[DFT-PBEsol] CaVO3 (Cmcm, No. 63): net moment = 0.2 μB per atom
[DFT (r2SCAN)] Cd2TlPN4 (Pmn21, No. 31): lowest optical phonon at the zone centre (negative if imaginary) = 67.82 cm⁻¹
[DFT (r2SCAN)] potassium peroxide (P-62m, No. 189): density = 2.555 g/cm³, mean distance to the nearest neighbour = 2.081 Å, lattice constant a = 7.007 Å, lattice constant c = 5.053 Å, mean distance from the K site to its 6 nearest neighbours = 2.714 Å [experimental value: KO (Cmce): density 2.4 g/cm³]
[DFT (r2SCAN)] LaPtBN (P4/nmm, No. 129): density of states within about 0.2 eV of the Fermi level = 0.290 states/eV per atom
[optB88-vdW] HfVWSi6 (Fmm2, No. 42): density of states within about 0.2 eV of the Fermi level = 0.248 states/eV per atom
[MACE-MPA-0 (machine-learned potential)] EuRuIrGe2 (F222, No. 22): highest zone-centre vibration of the computed cell = 244.9 cm⁻¹
[r²SCAN+rVV10+SOC] ZnMoS4 (P2/c, No. 13): energy of formation = -0.5 eV per atom
[PET-OMat-S (machine-learned potential)] In2GaPBi2 (P3m1, No. 156) (remark: without LO-TO splitting): top optical phonon = 277 cm⁻¹
[SevenNet-l3i5 (machine-learned potential)] ScVB4 (Immm, No. 71): energy of formation = -0.8 eV per atom
[hybrid DFT (HSE06)] Cd2Gd2NiPtGe4 (C222, No. 21): density of states within about 0.4 eV of the Fermi level = 0.207 states/eV per atom, spin polarisation near the Fermi level = -0.85 %, largest spin moment on one atom = 7.138 μB, energy of mixing from CdGdPtGe2 and CdGdNiGe2 in the I-4m2 structure = -4.605 meV/atom
[r²SCAN+rVV10] SnHgSe2 (Pmmn, No. 59) (remark: doubtful): extinction coefficient at 589 nm = 1.704
[hybrid DFT (HSE06)] Ca2RhPt3 (R-3m, No. 166) (remark: without LO-TO splitting): top optical phonon = 236 cm⁻¹
[DFT-PBEsol] Hg2PtCu3 (P-3m1, No. 164) (remark: without LO-TO splitting): top optical phonon = 178 cm⁻¹
[DD-RSH-CAM+SOC] KAuBr2 (R-3m, No. 166): calculated band gap = 6.6 eV
[hybrid DFT (HSE06)] BaCaMg2In2 (P-3m1, No. 164): bulk modulus = 31 GPa
[PET-OMat-S (machine-learned potential)] Hf2CSb (R-3m, No. 166): lowest optical phonon at the zone centre (negative if imaginary) = 81.62 cm⁻¹